DFT results

crystal & symmetry & system & theory & calculated smallest direct gap [eV] \\
\hline
CaCl2-type calcium dibromide & - & - & GW (G0W0@PBE) & 6.862 \\
In$_3$Ga$_5$N$_8$ & Pm & +1% (001) biaxial strain & HSE06@PBE & 1.837 \\
Al$_4$P$_2$AsSb & R3m & - & HSE & 1.308 \\
strontium carbodiimide (SrCN$_2$) & R$\bar{3}$m & in the unit cell of CaCN$_2$ & optB88-vdW & 4.092 \\